formula, symmetry, case, theory, calculated band gap [eV]
rhombohedral Ti2CO, R-3m, "(11-20) face, 9.0-Å-thick slab", DFT-LDA, 0.0